NaY2Hf4C2N5 (R-3m) by r²SCAN → bulk elastic modulus 165 GPa
ZrRuRhAl (P4/nmm) by r²SCAN → bulk elastic modulus 202 GPa
Li3CdGeP3 (Cc) by r²SCAN → bulk elastic modulus 49 GPa
NaLi2Sn intermetallic (Fm-3m) by r²SCAN → bulk elastic modulus 27 GPa
Re2OsC (rhenium osmium carbide) (P-6m2) by PBEsol → bulk elastic modulus 427 GPa
Sc4Pt4Sb3Te (P-43m) by r²SCAN → bulk elastic modulus 114 GPa
Ba2ZrTe2Se2 (Pbam) by r2SCAN+rVV10 → bulk elastic modulus 40 GPa
LiAuGe2Cl6 (R-3) by r²SCAN → bulk elastic modulus 12 GPa
NiB4O7 (P6522) by r2SCAN+U → bulk elastic modulus 225 GPa
InAl3As4 (R3m) by r2SCAN+rVV10 → bulk elastic modulus 72 GPa
Be4Al7CrO16 (beryllium aluminum chromium oxide) (Pm) by r2SCAN+U → bulk elastic modulus 235 GPa
CsPbSb (cesium lead antimonide) (P3m1) by r²SCAN → bulk elastic modulus 20 GPa